formula  space group  system  theory  calculated HOMO-LUMO gap [eV]  net μ_spin per cell [Bohr magnetons]  largest atomic spin magnetic moment [Bohr magnetons]
rhombohedral Ba3 La4 O9  R3, No. 146  P on the O site (P_O) (site 3 of 3), 1 in 18  HISS  1.629  1  0.646